Calculated properties

[DFT-HSE06] InKTe2 in I4/mcm: calculated electronic band gap = 1.81 eV
[HISS] Cu5Ni2Pt (1 0 0) in I4/mmm, 9.0 Å thick layer: calculated electronic band gap = 0.00 eV
[DFT-r2SCAN] PdLaMgSi2 (1 0 0) in I-4m2, 10.4 Å thick layer: calculated electronic band gap = 0.00 eV
[GW (G0W0 from r2SCAN)] NaNbO3 in R3c: calculated electronic band gap = 4.45 eV; vs expt.: NaNbO3 (Pbcm): band gap = 3.4 eV (approximate typical value)
[HISS] ScCsS2 (11-20) in P6_3/mmc, 5.7 Å thick layer: calculated electronic band gap = 3.06 eV
[PBEsol+SOC] NpAs2 (1 0 0) in P4/nmm, 7.8 Å thick layer: calculated electronic band gap = 0.00 eV
[DFT-PBEsol] Ni3CdO4 in Pm-3n: calculated electronic band gap = 0.00 eV
[DFT-r2SCAN] Sn4AuCo, (10-10) film, around 8 Å thick, {211} surface in the parent cubic setting, substitutional In on the outermost Sn sites: calculated electronic band gap = 0.00 eV